Computed values

formula; case; theory; remark; energy relative to the polar form [meV per 4-atom cell]
monolayer GeS (SnS type); in a form with the polar displacement turned along the zigzag axis, on the polar form's lattice; r2SCAN+rVV10; not checked against measurements; 848.05